PBEsol run on α-cristobalite SiO2(101) with 4.9 single silanols per nm², band of the O-H stretch of OH bonded to Si (one mode per cell) at the reacting site before the step Hf-O-H* + HfCl4 → Hf-O-HfCl3* + HCl (earlier: HfCl4 binds at O-H and loses Cl as HCl, then H2O replaces the grafted group's Cl with OH, releasing HCl (three times)), 1.6 nm² cell (remark: such values missed their lab check in r2SCAN+rVV10) finished: band position (harmonic approximation) = 3670 1/cm